Calculated properties

mBEEF run on Al4GaP2As3 [Cm, monoclinic] (remark: doubtful: it includes the strain energy of another functional's geometry) finished: heat of formation = -0.65 eV/atom
DFT (r2SCAN) run on BaSrTe2 [R3m, rhombohedral] finished: heat of formation = -2.01 eV/atom
r²SCAN+D3(BJ) run on ZrV2Te6 [C2/m], sheet, 1 layer finished: heat of formation = -0.51 eV/atom
hybrid DFT (HSE06) run on Hf4CuZn3 [P4/mmm, tetragonal] (remark: doubtful: it includes the strain energy of another functional's geometry) finished: heat of formation = -0.14 eV/atom
hybrid DFT (HSE06) run on Hf3TiIn [Cmcm, orthorhombic] finished: heat of formation = -0.07 eV/atom
DFT (PBEsol) run on TaMo3Ir8Co4 [Cm, monoclinic] finished: heat of formation = -0.32 eV/atom
DFT (PBEsol) run on La3CoGa3Sn2 [P-62m, hexagonal] finished: heat of formation = -0.61 eV/atom
r²SCAN+SOC run on Ba4AgIn [P4/mmm, tetragonal] (remark: doubtful: it includes the strain energy of another functional's geometry) finished: heat of formation = -0.28 eV/atom